Computed values

compound & symmetry & theory & result \\
\hline
NH₄NiPO₄·H₂O & Pmn2₁ & r2SCAN+U+rVV10 & n(P 3p) per atom summed over filled states 1.1; phosphorus 3p band centre (filled states only, valence band top at zero) -5.13 eV; n(O 2p) per atom summed over filled states 5.1; oxygen 2p band centre (filled states only, valence band top at zero) -3.29 eV \\
LiPd7 & Fm-3m & r²SCAN & n(Pd 4d) per atom summed over filled states 9.3; centroid of the occupied Pd 4d PDOS (E_F = 0) -2.59 eV \\
Ti₆Ru₇Al₁₆ & Fm3̄m & r²SCAN & n(Ti 3d) per atom summed over filled states 2.9; centroid of the occupied Ti 3d PDOS (E_F = 0) -1.47 eV; n(Ru 4d) per atom summed over filled states 7.7; centroid of the occupied Ru 4d PDOS (E_F = 0) -2.62 eV; n(Al 3p) per atom summed over filled states 2.2; centroid of the occupied Al 3p PDOS (E_F = 0) -3.60 eV \\
Rb₃NaPbO₄ & P2₁/c & r²SCAN & n(O 2p) per atom summed over filled states 5.1; oxygen 2p band centre (filled states only, valence band top at zero) -0.67 eV \\
lead cyanamide & Pnma & r2SCAN+rVV10 & n(N 2p) per atom summed over filled states 3.9; nitrogen 2p band centre (filled states only, valence band top at zero) -3.62 eV \\
Pd₂Cu₃Zn & C2/m & r²SCAN & n(Pd 4d) per atom summed over filled states 9.5; centroid of the occupied Pd 4d PDOS (E_F = 0) -2.93 eV; n(Cu 3d) per atom summed over filled states 9.8; centroid of the occupied Cu 3d PDOS (E_F = 0) -2.80 eV; n(Zn 3d) per atom summed over filled states 10; centroid of the occupied Zn 3d PDOS (E_F = 0) -7.35 eV \\
Sr₈Ca₂La & C2/m & r²SCAN & n(La 5d) per atom summed over filled states 2.9; centroid of the occupied La 5d PDOS (E_F = 0) -0.61 eV; n(La 4f) per atom summed over filled states 0.030 \\
Sc(BH₄)₃ & Fm3̄c & r²SCAN & n(Sc 3d) per atom summed over filled states 1.5; scandium 3d band centre (filled states only, valence band top at zero) -2.18 eV; n(B 2p) per atom summed over filled states 2.7; boron 2p band centre (filled states only, valence band top at zero) -1.71 eV; n(H 1s) per atom summed over filled states 0.9; hydrogen 1s band centre (filled states only, valence band top at zero) -2.86 eV \\
Ca₂TeAt₂ & P3̄m1 & r2SCAN+rVV10 & n(Te 5s) per atom summed over filled states 1.8; tellurium 5s band centre (filled states only, valence band top at zero) -9.85 eV; n(Te 5p) per atom summed over filled states 5.4; tellurium 5p band centre (filled states only, valence band top at zero) -1.39 eV; n(At 6p) per atom summed over filled states 5.6; astatine 6p band centre (filled states only, valence band top at zero) -1.50 eV \\
Ba₂(BO₃)I & P3̄m1 & r²SCAN & n(I 5p) per atom summed over filled states 5.7; iodine 5p band centre (filled states only, valence band top at zero) -1.51 eV \\
Pb₂VO(AsO₄)₂ & P2₁/c & r2SCAN+U & n(As 4s) per atom summed over filled states 0.5; arsenic 4s band centre (filled states only, valence band top at zero) -9.51 eV; n(As 4p) per atom summed over filled states 1.2; arsenic 4p band centre (filled states only, valence band top at zero) -5.76 eV; n(O 2p) per atom summed over filled states 4.9; oxygen 2p band centre (filled states only, valence band top at zero) -3.57 eV \\
Rb₄CrBr₆ & P4/mnc & r2SCAN+U+rVV10 & n(Rb 4p) per atom summed over filled states 6.0; rubidium 4p band centre (filled states only, valence band top at zero) -10.63 eV; n(Cr 3d) per atom summed over filled states 4.6; chromium 3d band centre (filled states only, valence band top at zero) -1.81 eV; n(Br 4p) per atom summed over filled states 5.7; bromine 4p band centre (filled states only, valence band top at zero) -2.54 eV \\
Mn₂Fe₄Al₂C & P4/mmm & r²SCAN & n(C 2p) per atom summed over filled states 3.5; centroid of the occupied C 2p PDOS (E_F = 0) -5.33 eV \\
potassium hexafluororhenate(IV) & P3̄m1 & r²SCAN & n(K 3p) per atom summed over filled states 6.0; potassium 3p band centre (filled states only, valence band top at zero) -12.74 eV; n(Re 5d) per atom summed over filled states 4.4; rhenium 5d band centre (filled states only, valence band top at zero) -3.47 eV; n(F 2p) per atom summed over filled states 5.6; fluorine 2p band centre (filled states only, valence band top at zero) -5.03 eV \\
C₃₀H₁₈N₄O₆ & P1 & r2SCAN+rVV10 & n(N 2p) per atom summed over filled states 2.7; nitrogen 2p band centre (filled states only, valence band top at zero) -5.55 eV \\
Sc3PtN & Pnma & r²SCAN & n(Sc 3d) per atom summed over filled states 1.7; centroid of the occupied Sc 3d PDOS (E_F = 0) -2.38 eV; n(Pt 5d) per atom summed over filled states 9.0; centroid of the occupied Pt 5d PDOS (E_F = 0) -3.52 eV; n(N 2p) per atom summed over filled states 4.3; centroid of the occupied N 2p PDOS (E_F = 0) -4.00 eV \\
C11H15NO3 & P-1 & r2SCAN+rVV10 & n(C 2p) per atom summed over filled states 2.8; carbon 2p band centre (filled states only, valence band top at zero) -4.99 eV; n(H 1s) per atom summed over filled states 0.7; hydrogen 1s band centre (filled states only, valence band top at zero) -5.64 eV; n(O 2p) per atom summed over filled states 4.6; oxygen 2p band centre (filled states only, valence band top at zero) -4.07 eV \\
CsTlTe & C2/m & r2SCAN+rVV10 & n(Cs 5p) per atom summed over filled states 5.9; cesium 5p band centre (filled states only, valence band top at zero) -8.94 eV; n(Tl 6s) per atom summed over filled states 1.8; thallium 6s band centre (filled states only, valence band top at zero) -5.05 eV; n(Tl 6p) per atom summed over filled states 1.4; n(Te 5s) per atom summed over filled states 1.8 \\
Cu₅Zn₂Si & I4/mmm & r²SCAN & n(Cu 3d) per atom summed over filled states 9.8; centroid of the occupied Cu 3d PDOS (E_F = 0) -3.62 eV; n(Zn 3d) per atom summed over filled states 10; centroid of the occupied Zn 3d PDOS (E_F = 0) -7.93 eV; n(Si 3p) per atom summed over filled states 3.5; centroid of the occupied Si 3p PDOS (E_F = 0) -4.45 eV \\
Ta₂VTe₆ & C2/m & r2SCAN+rVV10 & n(Te 5p) per atom summed over filled states 4.3; centroid of the occupied Te 5p PDOS (E_F = 0) -2.94 eV \\
La2Pd8As & Amm2 & r²SCAN & n(La 5d) per atom summed over filled states 1.9; centroid of the occupied La 5d PDOS (E_F = 0) -2.80 eV; n(La 4f) per atom summed over filled states 0.2; centroid of the occupied La 4f PDOS (E_F = 0) -2.15 eV; n(Pd 4d) per atom summed over filled states 9.3; centroid of the occupied Pd 4d PDOS (E_F = 0) -2.91 eV \\
Na(NH₃)₂Br & C2/c & r2SCAN+rVV10 & n(N 2p) per atom summed over filled states 4.4; nitrogen 2p band centre (filled states only, valence band top at zero) -4.00 eV; n(H 1s) per atom summed over filled states 0.5; hydrogen 1s band centre (filled states only, valence band top at zero) -5.77 eV; n(Br 4p) per atom summed over filled states 5.7; bromine 4p band centre (filled states only, valence band top at zero) -0.45 eV \\
C₁₆H₁₂N₆S₄Zn & P1̄ & r2SCAN+rVV10 & n(H 1s) per atom summed over filled states 0.6; hydrogen 1s band centre (filled states only, valence band top at zero) -6.78 eV; n(S 3p) per atom summed over filled states 4.0; sulfur 3p band centre (filled states only, valence band top at zero) -2.96 eV \\
Rb₃NpPu₂Se₆ & C2/m & r2SCAN+rVV10 & n(Pu 5f) per atom summed over filled states 5.3; plutonium 5f band centre (filled states only, valence band top at zero) -0.80 eV; n(Se 4p) per atom summed over filled states 4.7; selenium 4p band centre (filled states only, valence band top at zero) -2.55 eV \\